Computed values

Formula  Case  Functional  Remark  Result
Br-doped wurtzite CdS (P6₃mc) with 6.25% of the S sites replaced by Br (1.2×10²¹ cm⁻³)  ordered neutral dopants, r2SCAN+rVV10 lattice parameters of the pristine host, spin-orbit coupling neglected  r²SCAN  not checked against measurements  dopant scattering potential for electrons (rms matrix element times cell volume, between states 0.47 Å⁻¹ apart and 0.85 eV from the band edge) 49 eV Å³
In-site-doped In2O3 (Ia-3) with [Se]/([Se] + [In]) = 3.12% (9.5×10²⁰ cm⁻³)  periodic supercell, dopant charge state q = 0, site next to 6 O, undoped r2SCAN cell parameters, site point group 1, SOC not included  LAK on r²SCAN geometries  not checked against measurements; another form is close in energy, and other methods may prefer it  dopant scattering potential for electrons (rms matrix element times cell volume, between states 0.62 Å⁻¹ apart and 1.21 eV from the band edge) 99 eV Å³
Si3Ge (P-4m2) with Sn on 0.521% of the Si sites (1.9×10²⁰ cm⁻³)  ordered alloy, periodic array of neutral dopants, site beside 2 Si and 2 Ge, at the undoped r2SCAN lattice, site symmetry mm2, no spin-orbit coupling  r²SCAN  not checked against measurements; another form is close in energy, and other methods may prefer it  dopant scattering potential for electrons (rms matrix element times cell volume, between states 0.40 Å⁻¹ apart and 0.20 eV from the band edge) 11 eV Å³